{"compound": "rhombohedral BaB2O4(11-20) covered by cubic Cu(110)", "method": "r²SCAN+rVV10", "remark": "this method failed a lab check: work of separation", "ideal work of separation (W_sep) [J m-2]": 0.794}
{"compound": "Ni9Ge2Si", "space_group": "P4/mmm", "method": "r2SCAN", "enthalpy of formation [eV atom⁻¹]": -0.31}
{"compound": "cubic ZnS(110) covered by cubic Au(111), lattice match 2", "method": "r²SCAN+rVV10", "shortest interatomic distance across the interface [Å]": 2.46, "interface dipole [eV]": 0.105}
{"compound": "Sc2Ti2V3W5B8C4", "space_group": "Amm2", "method": "PBEsol", "magnetization M [Bohr magnetons per atom]": 0.00}
{"compound": "orthorhombic TiB(210)/cubic BAs(110) stack, lattice match 2", "method": "r²SCAN+rVV10 with HSE06 band edges", "remark": "this method failed a lab check: a barrier's change between two metals on one substrate", "n-type SBH [eV]": 1.13, "p-type SBH [eV]": 0.626}
{"compound": "LuTc2SiC", "space_group": "Immm", "method": "r2SCAN", "atomic volume [Å³ per atom]": 14.8}
{"compound": "Os(0001) on N-ended Ta2N(0001) (ε-Fe2N structure)", "method": "r²SCAN+rVV10", "separation work [J m-2]": 2.95, "metal–substrate work of adhesion W_a (not exceeding 2σ_metal) [J m-2]": 2.95, "Young's contact angle [°]": 101, "interfacial spacing d [Å]": 1.35}
{"compound": "Ta3Re2CoSi2B", "space_group": "P-62m", "method": "r2SCAN", "shear elastic modulus [GPa]": 144, "Young modulus [GPa]": 367}
{"compound": "cubic Ge(111) covered by cubic CaO(100)", "method": "r²SCAN+rVV10", "ideal work of separation (W_sep) [J m-2]": 0.782, "shortest interatomic distance across the interface [Å]": 1.93, "interface dipole [eV]": -2.96}
{"compound": "Fm-3m Pt(111) on R-3m KPrTe2(10-14)", "method": "r²SCAN+rVV10", "shortest interatomic distance across the interface [Å]": 2.65, "interface dipole [eV]": 2.02}
{"compound": "Im-3m Mo(110) on P63/mmc Os(10-10)", "method": "r²SCAN+rVV10", "ideal work of separation (W_sep) [J m-2]": 6.12, "shortest interatomic distance across the interface [Å]": 2.42, "V_CPD [eV]": -0.434}
{"compound": "cubic BaSe(100) covered by tetragonal HfSiS(001)", "method": "r²SCAN+rVV10", "remark": "this method failed a lab check: work of separation", "ideal work of separation (W_sep) [J m-2]": 0.358}
{"compound": "ZrNbAl6", "space_group": "P4/mmm", "method": "r2SCAN", "shear elastic modulus [GPa]": 105, "Young modulus [GPa]": 245}
{"compound": "R-3m CdCl2(0001) on Fm-3m CaTe(100)", "method": "r²SCAN+rVV10", "ideal work of separation (W_sep) [J m-2]": 0.199, "shortest interatomic distance across the interface [Å]": 3.27, "interface dipole [eV]": -0.287}
{"compound": "I4/mmm In(110) on 4H SiC(10-10), fit 2", "method": "r²SCAN+rVV10", "shortest interatomic distance across the interface [Å]": 2.24, "interface dipole [eV]": -0.898}
{"compound": "P-421c Pd4Se(100) on P42/mnm SnO2(100)", "method": "r²SCAN+rVV10", "shortest interatomic distance across the interface [Å]": 2.05, "interface dipole [eV]": -1.65}
{"compound": "cubic KMgF3(100)/rhombohedral Ba3V2O8(01-12) interface, lattice match 2", "method": "r²SCAN+rVV10 with HSE06 band edges", "valence-band offset (film minus the substrate) [eV]": -1.53, "conduction-band offset (film minus the substrate) [eV]": 2.93}
{"compound": "InAs1−xPx (x = 0.625)/Ge1−xSnx (x = 0.125) interface, strained to In0.375Ga0.625As (110)", "method": "HSE06+SOC", "valence-band offset (first layer minus the second layer) [eV]": -0.738, "computed band gap of the first layer [eV]": 0.987, "computed band gap of the second layer [eV]": 0.0759}
{"compound": "GaAs0.625Sb0.375/In0.5Ga0.5As0.875Sb0.125 on In0.5Al0.5As(001)", "method": "HSE06+SOC", "conduction-band offset (second layer minus the first layer) [eV]": -0.361, "valence-band offset (first layer minus the second layer) [eV]": 0.166, "computed band gap of the first layer [eV]": 0.656, "computed band gap of the second layer [eV]": 0.461}
{"compound": "orthorhombic TcP3(100) covered by cubic LiCl(100)", "method": "r²SCAN+rVV10", "ideal work of separation (W_sep) [J m-2]": 0.200, "shortest interatomic distance across the interface [Å]": 2.69, "interface dipole [eV]": -0.650}
{"compound": "KBr(110)/Ir(111) interface", "method": "r²SCAN+rVV10 with HSE06 band edges", "n-type SBH [eV]": 2.73}
{"compound": "Pm-3m SrTiO3(100) on I41/a SrMoO4(001)", "method": "r²SCAN+rVV10 with HSE06 band edges", "valence-band offset (film minus the substrate) [eV]": 2.01, "conduction-band offset (film minus the substrate) [eV]": 0.165}
{"compound": "trigonal ZrSe2(0001) covered by trigonal ZrS2(0001)", "method": "r²SCAN+rVV10", "ideal work of separation (W_sep) [J m-2]": 0.306, "shortest interatomic distance across the interface [Å]": 3.69, "interface dipole [eV]": -0.00519}
{"compound": "GaAs1−xSbx (x = 0.5)/InxAl1−xAs (x = 0.5) interface, strained to In0.9Ga0.1As (001)", "method": "HSE06+SOC", "conduction-band offset (second layer minus the first layer) [eV]": 0.120, "valence-band offset (first layer minus the second layer) [eV]": 0.598, "computed band gap of the first layer [eV]": 0.402, "computed band gap of the second layer [eV]": 1.12}